Within PBE+D3(BJ), monoclinic Se2 Te2 Ti1 Zr1 (space group Pm, #6) is found to have a density of electronic states g(E) within roughly 0.2 eV on either side of the Fermi level of 0.316 states/eV per atom.
Within GGA-PBE, a (010) slab of orthorhombic ordered TaAs0.5P0.5 (space group Imm2, #44) (8.5 Å thin film) is found to have a density of electronic states g(E) within roughly 0.2 eV on either side of the Fermi level of 0.673 states/eV per atom.